First-principles data

optPBE-vdW gives NaN3 (I4/mcm) a hole conductivity effective mass (directional harmonic mean) of 1.598 m_0, a Hill-averaged shear modulus G$_{H}$ of 17.59 GPa, a Hill-averaged Young's modulus of 45.03 GPa, an elastic constant C$_{11}$ of 62.63 GPa and an elastic constant C$_{12}$ of 49.44 GPa.
PBEsol+D4 gives CsHF (C2/m) (remark: doubtful) a hole conductivity effective mass (directional harmonic mean) of 2.054 m_0.
DFT-r2SCAN gives cesium calcium iodide (CsCaI$_{3}$) (Cmcm, No. 63) a hole conductivity effective mass (directional harmonic mean) of 1.024 m_0.
r2SCAN+rVV10 gives Cl6 Mn1 Rb1 Sc1 (P312, No. 149) (remark: doubtful) a hole conductivity effective mass (directional harmonic mean) of 5.289 m_0.
HLE17 gives At2 Hg1 (P4$_{2}$/nmc, No. 137) a hole conductivity effective mass (directional harmonic mean) of 0.558 m_0.
vdW-DF-C09 predicts that Cs2SCl6 (Fm-3m) has a hole conductivity effective mass (directional harmonic mean) of 1.738 m_0.
TM gives LiAg3ZrSe4 (P-43m) a hole conductivity effective mass (directional harmonic mean) of 0.602 m_0.
DFT-r2SCAN gives Ag1 Rb1 Se1 (P6$_{3}$/mmc, No. 194) a hole conductivity effective mass (directional harmonic mean) of 0.167 m_0.